{"compound": "amorphous In-Zn oxide (In:Zn = 2:1)", "system": "In atom (with a share of the trapped electrons; neighbours O at 2.14, 2.14, 2.16 and 2.16 Å; nearest metal In at 2.80 Å; 3.5 Å from the defect) at interstitial H (charge -1; as a hydroxyl; nearest metals In at 2.5 Å, In at 2.8 Å, In at 2.8 Å, In at 3.1 Å and In at 3.4 Å)", "method": "r²SCAN", "remark": "a learned potential made the glass; metals trap two of the electrons, and in HSE06 such forms are almost never as stable as charge +1; includes a lasting rearrangement of the glass", "change in s-orbital occupation in the atomic sphere relative to the same atom in the defect-free structure": 0.07}
{"compound": "methylated amorphous SiO2 (a model of SiOCH), with 2.8 Si-CH3 and 1.4 OH per nm²", "system": "reaction Ru(dmbd)(CO)3 → Ru(dmbd)(CO)2* + CO (Ru(dmbd)(CO)3 = tricarbonyl(2,3-dimethylbutadiene)ruthenium), 1.45 nm² cell", "method": "r²SCAN+rVV10", "remark": "not checked against measurements; one patch of a glass that a learned potential made; the slab may have a lower form", "ΔE_rxn (separated reactants → adsorbed products) [eV]": 0.67, "overall energy change of reaction from isolated reactants to isolated products [eV]": 1.06, "product desorption energy [eV]": 0.39}